Compound  Space group  System  Method  Remark  Result  experimental value
ordered MoS<sub>0.5</sub>Se<sub>1.5</sub>  C2/m, #12  2D slab, 1 monolayer  r2SCAN+rVV10  doubtful  ionization potential 5.82 eV  -
9R-zinc sulfide  -  neutral O<sub>i</sub> center, supercell size: 24 atoms  GGA-PBE  -  calculated maximum gap around the Fermi energy 1.935 eV; calculated ε(lowest unoccupied) − ε(highest occupied) 1.935 eV  undoped ZnS (phase not stated): band gap = 3.6 eV (300 K)
AlAs<sub>3</sub>In<sub>2</sub>  I-4m2, #119  -  GGA-PBE  -  E<sub>f</sub> -0.31 eV atom⁻¹  -
zinc metasilicate (ZnSiO<sub>3</sub>)  R3c, #161  -  GGA-PBEsol  -  directionally averaged hole effective mass (harmonic mean) 1.988 mₑ; modulus of rigidity (Hill average) 145.8 GPa; aggregate Young's modulus Y (VRH) 366.1 GPa; elastic stiffness constant C<sub>11</sub> 511.6 GPa; elastic stiffness constant C<sub>12</sub> 191.2 GPa; elastic stiffness constant C<sub>13</sub> 123.6 GPa  -